{"formula": "gas-phase DEA reaction InF(OH)2 + e⁻ → In(OH)2⁻ + F", "xc": "r2SCAN-D4//ωB97X-D3(BJ)", "remark": "not checked against measurements", "thermochemical threshold energy at 0 K [eV]": 2.22}
{"formula": "gas-phase dissociative electron attachment e⁻ + MoCl4(NCMe) → MoCl3(NCMe) + Cl⁻", "case": "NCMe: acetonitrile", "xc": "r2SCAN-D4//ωB97X-D3(BJ)", "remark": "not checked against measurements", "thermochemical threshold energy at 0 K [eV]": 0.03}
{"formula": "gas-phase dissociative ionization e⁻ + Hf(NMe2)(OH)3 → Hf(NMe2)(OH)2 + OH⁺ + 2 e⁻", "xc": "ωB97M-V//ωB97X-D3(BJ)", "remark": "not checked against measurements", "thermochemical threshold energy at 0 K [eV]": 18.63}
{"formula": "gas-phase dissociative ionization e⁻ + MeSO3H → CH2SO2OH⁺ (as loosely held pieces) + H + 2 e⁻", "case": "parent molecule: methanesulfonic acid", "xc": "PBE0-D3(BJ)//ωB97X-D3(BJ)", "remark": "not checked against measurements; DFT may falsely share the charge between the ion's pieces", "thermochemical threshold energy at 0 K [eV]": 11.34}